## α-quartz silica (P3_221, No. 154), vanadium-for-silicon substitution, charge -1, spin 1, about C2 symmetry, nucleus: V with 4 O at 1.86 Å, part of the defect and with the most spin
HSE06 hybrid DFT results
integrated spin magnetization in the atom's Voronoi volume: 1.816 electrons
atomic s spin population ρs (PAW sphere): 0.010 electrons
p contribution to the site's PAW-sphere spin magnetisation: 0.009 electrons
d-orbital spin population in the atom's PAW sphere: 1.803 electrons

## silicon, lattice vacancy paired with a lattice vacancy, charge +1, spin 1/2, about C2h symmetry, nucleus: Si with 4 Si at 2.36 Å, 5.88 Å from the atom with the most spin, mean of 2 alike
r2SCAN on HSE06 geometries results
remark: the ground state is unsure; not the lowest state that a search found
integrated spin magnetization in the atom's Voronoi volume: 0.009 electrons

## 4H-silicon carbide, magnesium-for-silicon substitution, 4H polytype, charge +1, spin 3/2, on the quasi-cubic site of Si, about C3v symmetry, nucleus: C with 3 Si at 1.86 Å and 1 Mg at 2.16 Å, with the most spin, mean of 4 alike
r2SCAN on HSE06 geometries results
integrated spin magnetization in the atom's Voronoi volume: 0.426 electrons

## zinc-blende SiGe (F-43m, No. 216), silicon self-interstitial, an ordered alloy, charge +1, spin 1/2, about C1 symmetry, nucleus: Si with 5 Ge at 2.37 to 2.69 Å, 4.88 Å from the atom with the most spin
DD-PBE0 on HSE06 geometries results
remark: this charge is never the stable one; sensitive to the k-mesh
integrated spin magnetization in the atom's Voronoi volume: 0.043 electrons

## beta-silicon nitride (P6_3/m, No. 176), interstitial hydrogen atom paired with a carbon-for-nitrogen substitution, charge -1, spin 1/2, on the N site with 3 Si at a mean 1.74 Å, about Cs symmetry, nucleus: Si with 4 N at 1.70 to 1.73 Å, 3.12 Å from the atom with the most spin
DD-PBE0 on HSE06 geometries results
remark: this charge is never the stable one
integrated spin magnetization in the atom's Voronoi volume: 0.031 electrons

## HfO2 (Pca21), Al on Hf's site, charge 0, spin 1/2, about C1 symmetry, nucleus: Hf with 7 O at 2.01 to 2.44 Å, 2.44 Å from the atom with the most spin
PBEsol on HSE06 geometries results
remark: a lower, rearranged state exists; the electron may be partly the host's own
integrated spin magnetization in the atom's Voronoi volume: -0.006 electrons

## sinoite (disilicon dinitride oxide), vacancy on the oxygen sublattice paired with a vacancy on the oxygen sublattice, charge -1, spin 1/2, about Cs symmetry, nucleus: Si with 3 N at 1.76 to 1.83 Å and 1 Si at 2.44 Å, with the most spin, mean of 2 alike
PBEsol on HSE06 geometries results
integrated spin magnetization in the atom's Voronoi volume: 0.162 electrons